{"formula": "Al2In4NSb3As2", "sg": "Pm", "xc": "r²SCAN+D4", "remark": "doubtful: it includes the strain energy of another functional's geometry", "excess enthalpy over a mechanical mixture of Pm In4Al2NSb5 and Pm In4Al2NAs5 [meV/atom]": 0.927}
{"formula": "PbSi2CGe2", "sg": "Imm2", "case": "on the lattice of SnSi2CGe2", "xc": "r2SCAN", "electronic density of states near the Fermi level (within about 0.2 eV) [states/eV per atom]": 0.204}
{"formula": "Hg2Zn2SSe3", "sg": "R3m", "xc": "Stillinger-Weber (force field)", "single-crystal elastic constant C44 [GPa]": 21.00, "Poisson's ratio (Voigt–Reuss–Hill average)": 0.332, "longitudinal wave velocity of the polycrystalline aggregate [km/s]": 3.765, "speed of sound (shear waves, polycrystal) [km/s]": 1.889, "Debye temperature derived from elastic moduli [K]": 217.1}
{"formula": "GaAlBAs3", "sg": "P3m1", "case": "-1.5% biaxial strain in the (0001) plane", "xc": "SevenNet-0 (machine-learned potential)", "strain-induced change in total energy [meV/atom]": 3.712, "average in-plane stress (tensile positive) [GPa]": -1.998}